Computed values

At the r2SCAN ΔSCF level, an O atom (of a hydroxyl; neighbours Ga at 1.94 Å (which has 4 O), In at 2.29 Å (5 O), In at 2.59 Å (6 O); H at 0.976 Å; 0.98 Å from the defect) at an O vacancy holding two H (charge +2; as one H on metal and a hydroxyl; the missing O was bonded to 2 In, 1 Ga and 1 Zn; nearest metals Ga at 1.9 Å, Zn at 2.1 Å, In at 2.3 Å, In at 2.5 Å and Zn at 3.3 Å) in non-crystalline InGaZnO4 formed by cooling at 3 kelvin per picosecond (remark: a learned potential made the glass; without the cell's charged background, about 0.2 eV higher per unit of positive charge) shows a core-level O 1s binding-energy shift (relative to its element's mean in the defect-free film) of 1.95 eV.